DFT results

| Formula | System | Functional | Remark | Result |
|---|---|---|---|---|
| vacant O site in amorphous In–Ga–Zn oxide (In:Ga:Zn = 4:1:1) | model 3 (174 atoms/cell) | HISS + transition-state theory with r2SCAN prefactors | a learned potential made the glass; not checked against measurements | log10 of the defect diffusion coefficient in cm²/s for charge state +2 at 100 °C -14.8; log10 of the defect diffusion coefficient in cm²/s for charge state +2 at 200 °C -12.0; log10 of the defect diffusion coefficient in cm²/s for charge state +2 at 300 °C -10.2; log10 of the defect diffusion coefficient in cm²/s for charge state +2 at 400 °C -9.0 |
| interstitial H in amorphous In-Ga-Zn-O with an In:Ga:Zn atomic ratio of 2:1:3 | model 6 (162 atoms/cell) | r2SCAN + transition-state theory | a learned potential made the glass; the activation energy is too high, to judge by measurements | log10 of the defect diffusion coefficient in cm²/s for charge state +1 at 100 °C -19.2; log10 of the defect diffusion coefficient in cm²/s for charge state +1 at 200 °C -15.4; log10 of the defect diffusion coefficient in cm²/s for charge state +1 at 300 °C -13.0; log10 of the defect diffusion coefficient in cm²/s for charge state +1 at 400 °C -11.3 |
| interstitial H in amorphous In-Ga-Zn-O with an In:Ga:Zn atomic ratio of 4:2:3 | model 5 (168 atoms/cell) | HSE06 (relaxed in HSE06) + transition-state theory with r2SCAN prefactors | a learned potential made the glass; the activation energy is too high, to judge by measurements; the highest saddle's energy is only estimated | log10 of the defect diffusion coefficient in cm²/s for charge state +1 at 100 °C -20.2; log10 of the defect diffusion coefficient in cm²/s for charge state +1 at 200 °C -16.0; log10 of the defect diffusion coefficient in cm²/s for charge state +1 at 300 °C -13.2; log10 of the defect diffusion coefficient in cm²/s for charge state +1 at 400 °C -11.2 |
| V_O in a-In-Ga-O (In:Ga = 1:5) | model 6 (180 atoms/cell) | DD-PBE0 + transition-state theory with r2SCAN prefactors | a learned potential made the glass; not checked against measurements; corrected for the glass's own relaxation | log₁₀(D / cm² s⁻¹) at 100 °C for E_F = E_CBM, including trapping at q = 0 -46.2; log₁₀(D / cm² s⁻¹) at 200 °C for E_F = E_CBM, including trapping at q = 0 -36.5; log₁₀(D / cm² s⁻¹) at 300 °C for E_F = E_CBM, including trapping at q = 0 -30.2; log₁₀(D / cm² s⁻¹) at 400 °C for E_F = E_CBM, including trapping at q = 0 -25.8 |
| hydrogen interstitial defect in a-Ga-Zn-O, Ga/Zn = 1/1 | model 3 (162 atoms/cell) | HSE06 (relaxed in HSE06) + transition-state theory with r2SCAN prefactors | a learned potential made the glass; the activation energy is too high, to judge by measurements; the highest saddle's energy is only estimated | log10 of the defect diffusion coefficient in cm²/s for charge state +1 at 100 °C -18.2; log10 of the defect diffusion coefficient in cm²/s for charge state +1 at 200 °C -14.5; log10 of the defect diffusion coefficient in cm²/s for charge state +1 at 300 °C -12.0; log10 of the defect diffusion coefficient in cm²/s for charge state +1 at 400 °C -10.3 |
| vacant O site in amorphous In–Ga–Zn oxide (In:Ga:Zn = 1:3:6) | model 2 (154 atoms/cell) | HSE06 + transition-state theory with r2SCAN prefactors | a learned potential made the glass; not checked against measurements; corrected for the glass's own relaxation | log₁₀(D / cm² s⁻¹) at 100 °C for E_F = E_CBM, including trapping at q = 0 -25.3; log₁₀(D / cm² s⁻¹) at 200 °C for E_F = E_CBM, including trapping at q = 0 -20.1; log₁₀(D / cm² s⁻¹) at 300 °C for E_F = E_CBM, including trapping at q = 0 -16.7; log₁₀(D / cm² s⁻¹) at 400 °C for E_F = E_CBM, including trapping at q = 0 -14.4 |
| interstitial H in amorphous In-Ga-Zn-O with an In:Ga:Zn atomic ratio of 1:1:4 | model 6 (156 atoms/cell) | HSE06 (relaxed in HSE06) + transition-state theory with r2SCAN prefactors | a learned potential made the glass; the activation energy is too high, to judge by measurements | log10 of the defect diffusion coefficient in cm²/s for charge state +1 at 100 °C -17.1; log10 of the defect diffusion coefficient in cm²/s for charge state +1 at 200 °C -13.7; log10 of the defect diffusion coefficient in cm²/s for charge state +1 at 300 °C -11.4; log10 of the defect diffusion coefficient in cm²/s for charge state +1 at 400 °C -9.8 |
| hydrogen interstitial defect in a-In-Ga-O, In/Ga = 1/2 | model 1 (180 atoms/cell) | HISS + transition-state theory with r2SCAN prefactors | a learned potential made the glass; the activation energy is too high, to judge by measurements | log10 of the defect diffusion coefficient in cm²/s for charge state +1 at 100 °C -22.0; log10 of the defect diffusion coefficient in cm²/s for charge state +1 at 200 °C -17.6; log10 of the defect diffusion coefficient in cm²/s for charge state +1 at 300 °C -14.7; log10 of the defect diffusion coefficient in cm²/s for charge state +1 at 400 °C -12.7 |
| vacant O site in amorphous InGaZnO4 | model 1 (168 atoms/cell) | HISS + transition-state theory with r2SCAN prefactors | a learned potential made the glass; not checked against measurements; the highest saddle's energy is only estimated | log₁₀(D / cm² s⁻¹) at 100 °C for E_F = E_CBM, including trapping at q = 0 -29.7; log₁₀(D / cm² s⁻¹) at 200 °C for E_F = E_CBM, including trapping at q = 0 -23.6; log₁₀(D / cm² s⁻¹) at 300 °C for E_F = E_CBM, including trapping at q = 0 -19.6; log₁₀(D / cm² s⁻¹) at 400 °C for E_F = E_CBM, including trapping at q = 0 -16.8 |
| an O vacancy in amorphous In-Ga-Zn oxide (In:Ga:Zn = 5:1:3) | 168-atom sample no. 4 | r2SCAN + transition-state theory | a learned potential made the glass; not checked against measurements; corrected for the glass's own relaxation | log10 of the defect diffusion coefficient in cm²/s for charge state +2 at 100 °C -24.4; log10 of the defect diffusion coefficient in cm²/s for charge state +2 at 200 °C -19.5; log10 of the defect diffusion coefficient in cm²/s for charge state +2 at 300 °C -16.3; log10 of the defect diffusion coefficient in cm²/s for charge state +2 at 400 °C -14.1 |
| interstitial H in amorphous In-Ga-Zn-O with an In:Ga:Zn atomic ratio of 1:2:1 | model 5 (171 atoms/cell) | HSE06 + transition-state theory with r2SCAN prefactors | a learned potential made the glass; the activation energy is too high, to judge by measurements; the highest saddle's energy is only estimated | log₁₀(D / cm² s⁻¹) at 100 °C for E_F = E_CBM, including trapping at q = -1 -16.6; log₁₀(D / cm² s⁻¹) at 200 °C for E_F = E_CBM, including trapping at q = -1 -13.4; log₁₀(D / cm² s⁻¹) at 300 °C for E_F = E_CBM, including trapping at q = -1 -11.4; log₁₀(D / cm² s⁻¹) at 400 °C for E_F = E_CBM, including trapping at q = -1 -10.0 |
| vacant O site in amorphous In–Ga–Zn oxide (In:Ga:Zn = 5:1:6) | model 6 (162 atoms/cell) | HSE06 (relaxed in HSE06) + transition-state theory with r2SCAN prefactors | a learned potential made the glass; not checked against measurements | log10 of the defect diffusion coefficient in cm²/s for charge state +2 at 100 °C -13.2; log10 of the defect diffusion coefficient in cm²/s for charge state +2 at 200 °C -10.7; log10 of the defect diffusion coefficient in cm²/s for charge state +2 at 300 °C -9.2; log10 of the defect diffusion coefficient in cm²/s for charge state +2 at 400 °C -8.1 |
| interstitial H in amorphous In-Ga-Zn-O with an In:Ga:Zn atomic ratio of 2:2:1 | model 3 (168 atoms/cell) | HISS + transition-state theory with r2SCAN prefactors | a learned potential made the glass; the activation energy is too high, to judge by measurements | log10 of the defect diffusion coefficient in cm²/s for charge state +1 at 100 °C -19.2; log10 of the defect diffusion coefficient in cm²/s for charge state +1 at 200 °C -15.6; log10 of the defect diffusion coefficient in cm²/s for charge state +1 at 300 °C -13.2; log10 of the defect diffusion coefficient in cm²/s for charge state +1 at 400 °C -11.5 |
| V_O in a-In-Ga-O (In:Ga = 1:1) | mean of the samples | HSE06 (relaxed in HSE06) + transition-state theory with r2SCAN prefactors | a learned potential made the glass; not checked against measurements | log₁₀(D / cm² s⁻¹) at 100 °C for E_F = E_CBM, including trapping at q = 0 -20.2; log₁₀(D / cm² s⁻¹) at 200 °C for E_F = E_CBM, including trapping at q = 0 -16.2; log₁₀(D / cm² s⁻¹) at 300 °C for E_F = E_CBM, including trapping at q = 0 -13.7; log₁₀(D / cm² s⁻¹) at 400 °C for E_F = E_CBM, including trapping at q = 0 -11.9 |
| vacant O site in amorphous In2O3 | mean of the samples | HISS + transition-state theory with r2SCAN prefactors | a learned potential made the glass; not checked against measurements | log10 of the defect diffusion coefficient in cm²/s for charge state +2 at 100 °C -18.2; log10 of the defect diffusion coefficient in cm²/s for charge state +2 at 200 °C -14.6; log10 of the defect diffusion coefficient in cm²/s for charge state +2 at 300 °C -12.2; log10 of the defect diffusion coefficient in cm²/s for charge state +2 at 400 °C -10.6 |
| an O vacancy in amorphous In-Ga-Zn oxide (In:Ga:Zn = 3:1:2) | 168-atom sample no. 1 | HISS + transition-state theory with r2SCAN prefactors | a learned potential made the glass; not checked against measurements; corrected for the glass's own relaxation | log10 of the defect diffusion coefficient in cm²/s for charge state +2 at 100 °C -19.6; log10 of the defect diffusion coefficient in cm²/s for charge state +2 at 200 °C -15.5; log10 of the defect diffusion coefficient in cm²/s for charge state +2 at 300 °C -12.9; log10 of the defect diffusion coefficient in cm²/s for charge state +2 at 400 °C -11.1 |
| vacant O site in amorphous Ga2O3 | model 6 (180 atoms/cell) | HSE06 + transition-state theory with r2SCAN prefactors | a learned potential made the glass; not checked against measurements; corrected for the glass's own relaxation | log₁₀(D / cm² s⁻¹) at 100 °C for E_F = E_CBM, including trapping at q = 0 -29.6; log₁₀(D / cm² s⁻¹) at 200 °C for E_F = E_CBM, including trapping at q = 0 -23.5; log₁₀(D / cm² s⁻¹) at 300 °C for E_F = E_CBM, including trapping at q = 0 -19.5; log₁₀(D / cm² s⁻¹) at 400 °C for E_F = E_CBM, including trapping at q = 0 -16.7 |
| an O vacancy in amorphous In-Zn oxide (In:Zn = 1:2) | 156-atom sample no. 3 | HSE06 + transition-state theory with r2SCAN prefactors | a learned potential made the glass; not checked against measurements | log₁₀(D / cm² s⁻¹) at 100 °C for E_F = E_CBM, including trapping at q = 0 -19.7; log₁₀(D / cm² s⁻¹) at 200 °C for E_F = E_CBM, including trapping at q = 0 -15.9; log₁₀(D / cm² s⁻¹) at 300 °C for E_F = E_CBM, including trapping at q = 0 -13.4; log₁₀(D / cm² s⁻¹) at 400 °C for E_F = E_CBM, including trapping at q = 0 -11.7 |
| an O vacancy in amorphous In-Ga-Zn oxide (In:Ga:Zn = 2:1:1) | mean over samples | HSE06 (relaxed in HSE06) + transition-state theory with r2SCAN prefactors | a learned potential made the glass; not checked against measurements | log10 of the defect diffusion coefficient in cm²/s for charge state +2 at 100 °C -18.8; log10 of the defect diffusion coefficient in cm²/s for charge state +2 at 200 °C -15.2; log10 of the defect diffusion coefficient in cm²/s for charge state +2 at 300 °C -12.8; log10 of the defect diffusion coefficient in cm²/s for charge state +2 at 400 °C -11.2 |
| V_O in a-Ga-Zn-O (Ga:Zn = 1:2) | model 1 (156 atoms/cell) | HSE06 (relaxed in HSE06) + transition-state theory with r2SCAN prefactors | a learned potential made the glass; not checked against measurements | log₁₀(D / cm² s⁻¹) at 100 °C for E_F = E_CBM, including trapping at q = 0 -24.2; log₁₀(D / cm² s⁻¹) at 200 °C for E_F = E_CBM, including trapping at q = 0 -19.2; log₁₀(D / cm² s⁻¹) at 300 °C for E_F = E_CBM, including trapping at q = 0 -15.9; log₁₀(D / cm² s⁻¹) at 400 °C for E_F = E_CBM, including trapping at q = 0 -13.7 |
| hydrogen interstitial defect in a-In-Ga-O, In/Ga = 2/1 | model 6 (180 atoms/cell) | r2SCAN + transition-state theory | a learned potential made the glass; the activation energy is too high, to judge by measurements | log10 of the defect diffusion coefficient in cm²/s for charge state +1 at 100 °C -19.7; log10 of the defect diffusion coefficient in cm²/s for charge state +1 at 200 °C -15.8; log10 of the defect diffusion coefficient in cm²/s for charge state +1 at 300 °C -13.2; log10 of the defect diffusion coefficient in cm²/s for charge state +1 at 400 °C -11.4 |
| V_O in a-In-Zn-O (In:Zn = 1:5) | model 5 (150 atoms/cell) | DD-PBE0 + transition-state theory with r2SCAN prefactors | a learned potential made the glass; not checked against measurements; the highest saddle's energy is only estimated | log₁₀(D / cm² s⁻¹) at 100 °C for E_F = E_CBM, including trapping at q = 0 -25.4; log₁₀(D / cm² s⁻¹) at 200 °C for E_F = E_CBM, including trapping at q = 0 -20.0; log₁₀(D / cm² s⁻¹) at 300 °C for E_F = E_CBM, including trapping at q = 0 -16.6; log₁₀(D / cm² s⁻¹) at 400 °C for E_F = E_CBM, including trapping at q = 0 -14.1 |
| interstitial H in amorphous In-Ga-Zn oxide (In:Ga:Zn = 1:3:2) | mean over samples | HISS + transition-state theory with r2SCAN prefactors | a learned potential made the glass; the activation energy is too high, to judge by measurements | log₁₀(D / cm² s⁻¹) at 100 °C for E_F = E_CBM, including trapping at q = -1 -21.3; log₁₀(D / cm² s⁻¹) at 200 °C for E_F = E_CBM, including trapping at q = -1 -17.1; log₁₀(D / cm² s⁻¹) at 300 °C for E_F = E_CBM, including trapping at q = -1 -14.3; log₁₀(D / cm² s⁻¹) at 400 °C for E_F = E_CBM, including trapping at q = -1 -12.4 |
| vacant O site in amorphous In–Ga–Zn oxide (In:Ga:Zn = 1:1:2) | model 8 (162 atoms/cell) | HSE06 + transition-state theory with r2SCAN prefactors | a learned potential made the glass; not checked against measurements; corrected for the glass's own relaxation | log₁₀(D / cm² s⁻¹) at 100 °C for E_F = E_CBM, including trapping at q = 0 -15.8; log₁₀(D / cm² s⁻¹) at 200 °C for E_F = E_CBM, including trapping at q = 0 -12.9; log₁₀(D / cm² s⁻¹) at 300 °C for E_F = E_CBM, including trapping at q = 0 -11.1; log₁₀(D / cm² s⁻¹) at 400 °C for E_F = E_CBM, including trapping at q = 0 -9.8 |